(CH<sub>3</sub>)<sub>3</sub>CNH<sub>2</sub>* → CH<sub>3</sub>C(CH<sub>2</sub>)(CH<sub>3</sub>)NH<sub>2</sub>* + H* on Ir(111) precovered with 11.6 F/nm², surface cell area 1.03 nm² by rev-vdW-DF2 (remark: this method missed its lab check on clean surfaces' barriers; any barrier to entering the layer is left out) -> saddle-point energy with respect to the gaseous reactant -2.99 eV
CH<sub>3</sub>CH<sub>2</sub>OH* → CH<sub>3</sub>CHOH* + H* on Mo(110) precovered with 5.3 Br/nm², surface cell area 1.12 nm² by optB88-vdW//rev-vdW-DF2 (remark: the same calculation in rev-vdW-DF2 missed its lab check on clean surfaces' barriers; the barrier may be too high, as the path starts above the reactants' lowest state; the layer rearranges into a higher form than its reference, and a lower one may exist; any barrier to entering the layer is left out) -> saddle-point energy with respect to the gaseous reactant 0.14 eV